Crystal, Case, Theory, Remark, Result
"amorphous multicomponent oxide with In, Ga and Zn cations in a mole ratio of 1:2:1", metal with a share of the trapped electrons at interstitial H (charge -1; with two electrons trapped on metals), LAK ΔSCF on r2SCAN geometries, not checked against measurements; a learned potential made the glass; some sites may ionize in a larger cell; most sites include a lasting rearrangement of the glass; most sites are probably less stable than at charge +1, scatter (1σ) of the core-level Ga 2p binding-energy shift (over 17 sites where that is Ga) 0.36 eV; scatter (1σ) of the core-level In 3d binding-energy shift (over 27 sites where that is In) 0.32 eV
amorphous ternary oxide containing gallium and zinc in a mole ratio of 1 to 1, metal atom (of those within 4 Å) whose 1s level changes most at interstitial H (charge +1), r2SCAN ΔSCF, not checked against measurements; a learned potential made the glass; some sites include a lasting rearrangement of the glass, scatter (1σ) of the core-level Ga 2p binding-energy shift (over 18 sites where that is Ga) 0.29 eV; scatter (1σ) of the core-level Zn 2p binding-energy shift (over 14 sites where that is Zn) 0.38 eV
amorphous InGaZnO4 of low density (5.24 g/cm³), metal atom (of those within 4 Å) whose 1s level changes most at interstitial H (charge +1), r2SCAN ΔSCF, not checked against measurements; a learned potential made the glass; some sites aren't minima in HSE06; some sites include a lasting rearrangement of the glass, scatter (1σ) of the core-level Ga 2p binding-energy shift (over 13 sites where that is Ga) 0.22 eV
"amorphous multicomponent oxide with In, Ga and Zn cations in a mole ratio of 3:2:1", metal with a share of the trapped electrons at interstitial H (charge -1; with two electrons trapped on metals), r2SCAN ΔSCF, not checked against measurements; a learned potential made the glass; most sites may ionize in a larger cell; some sites aren't minima in HSE06; some sites include a lasting rearrangement of the glass; most sites are probably less stable than at charge +1, scatter (1σ) of the core-level Ga 2p binding-energy shift (over 5 sites where that is Ga) 0.35 eV